DFT results

Im3̄m Nb(110) on top of C2/c Y₂SiO₅(201̄) | r2SCAN+rVV10 | shortest distance across the interface 2.05 angstrom | potential step due to the interface dipole 1.80 eV
Fm3̄m CoSi₂(111) on top of R3̄m MgAl₂Se₄(0001) | r2SCAN+rVV10 (remark: this method failed a lab check: work of separation) | separation work 0.263 J/m^2
Fd3̄m LaRh₂(100) on top of I4mm BaSrTi₂O₆(110) [perovskite (100)] | r2SCAN+rVV10 (remark: this method failed a lab check: work of separation) | separation work 2.16 J/m^2
P4₂/mnm GeO₂(110)/Pbcn Rh₂S₃(100) heterojunction | r2SCAN+rVV10 with HSE06 band edges | valence band step from Rh₂S₃ to GeO₂ -2.69 eV | conduction band step from Rh₂S₃ to GeO₂ -0.0889 eV